First-principles data

- tetragonal AgPt₂Zr [I4/mmm]: GGA-PBEsol ρ(300 K) 8.9 μΩ cm